| compound | symmetry | case | method | remark | CBM effective mass [m_e] |
|---|---|---|---|---|---|
| InBiSb2S3Te3 | Pm | - | LDA | doubtful: the gap is so narrow that the bands may be inverted | 0.17 |
| La<sub>2</sub>GeI<sub>2</sub> | No. 166 | at 2 GPa | rev-vdW-DF2 | doubtful: the gap is so narrow that the bands may be inverted | 0.28 |
| ordered BeS<sub>0.5</sub>Se<sub>0.5</sub> | No. 122 | - | r2SCAN | doubtful | 0.35 |
| C<sub>16</sub>H<sub>22</sub>Br<sub>6</sub>F<sub>2</sub>P<sub>2</sub>Sn | No. 2 | - | optB86b-vdW | - | 1.56 |
| skippenite (Bi2Se2Te) | R-3m | +3% biaxial strain in the (11-20) plane | vdW-DF-cx | - | 0.14 |
| yttrium scandium oxide (Y<sub>3</sub>ScO<sub>6</sub>) | No. 146 | +0.8% uniaxial strain along [0001] | PBEsol | doubtful | 0.65 |
| lead aluminum zirconium oxide (PbAl<sub>2</sub>ZrO<sub>6</sub>) | No. 123 | - | AM05 | - | 0.69 |
| CF4 | Cmc21 | - | mTASK | - | 0.86 |
| C<sub>10</sub>H<sub>10</sub>O<sub>2</sub>S<sub>2</sub> | No. 15 | -1.5% biaxial strain in the (010) plane | r2SCAN+D3(BJ) | - | 2.50 |
| lithium gold chloride (LiAuCl<sub>2</sub>) | No. 166 | - | r2SCAN+D3(BJ) | - | 0.62 |
| lead manganese magnesium fluoride (PbMnMgF<sub>6</sub>) | No. 149 | - | PBEsol | - | 0.65 |
| As2SSe2 | C2/m | at 2 GPa | LDA+SOC | - | 0.12 |
| dysprosium niobate | No. 15 | - | HISS | - | 1.15 |
| YHCl<sub>2</sub> | No. 194 | +0.5% uniaxial strain along [1-100] | HSE06+D3(BJ) | - | 0.78 |
| C4H10N2O2 | Pnma | +1.6% biaxial strain in the (100) plane | PBEsol+D3 | - | 2.46 |
| C<sub>16</sub>H<sub>4</sub>Br<sub>4</sub>N<sub>4</sub> | No. 2 | - | r2SCAN+D4 | doubtful | 2.75 |
| Hg<sub>2</sub>Be<sub>3</sub>Se<sub>3</sub>Te<sub>2</sub> | No. 8 | - | r2SCAN | - | 0.15 |
| potassium metathiosilicate | No. 12 | - | TPSS | - | 0.88 |
| ordered GaSe<sub>0.75</sub>S<sub>0.25</sub> | No. 186 | +2.4% uniaxial strain along [1-100], other dimensions held | r2SCAN+D3(BJ) | - | 0.17 |
| cesium lanthanum sulfide (CsLaS<sub>2</sub>) | No. 194 | - | PBEsol+D3(BJ)+U | - | 0.59 |
| calcium bismuth niobium oxide (Ca<sub>2</sub>BiNbO<sub>6</sub>) | No. 12 | -3% uniaxial strain along [010], other dimensions held | GLLB-SC | doubtful | 0.63 |
| C<sub>6</sub>H<sub>8</sub>Cl<sub>2</sub>N<sub>2</sub>Ni | No. 13 | - | rVV10 | - | 2.07 |
| lead zirconium titanium oxide (Pb<sub>3</sub>ZrTi<sub>2</sub>O<sub>9</sub>) | No. 123 | at 6 GPa | PBEsol | - | 0.69 |
| K2NiF4-type calcium orthogermanate | - | -1.5% biaxial strain in the (001) plane | revTPSS | - | 0.41 |